First-principles data

HISS+SOC run on hexagonal La2AgZn3 (P-6m2, no. 187) (remark: doubtful: it relaxed to a cell whose proportions differ from the given one's by over 8%) finished: density of electronic states g(E) within roughly 0.2 eV on either side of the Fermi level = 0.887 states/eV per atom
MS1 run on Zr2TiAg (P4/mmm) finished: density of electronic states g(E) within roughly 0.2 eV on either side of the Fermi level = 0.821 states/eV per atom, avg. Fermi velocity v_F = 2.432 10⁵ m/s